Calculated properties

interstitial H near the interface of SiO2 on relaxed Si0.5Ge0.5(001), 0.3 Å into the Si0.5Ge0.5 from interface 1, bonded to 2 Si at charge +1, bonded to 1 Si at charge -1 / HISS (remark: one site in one model; shallow levels aren't counted) / energetically favoured charge state with E_F at the top of the Si0.5Ge0.5 valence band: 1 e / stable defect charge state at E_F = E_C of Si0.5Ge0.5: -1 e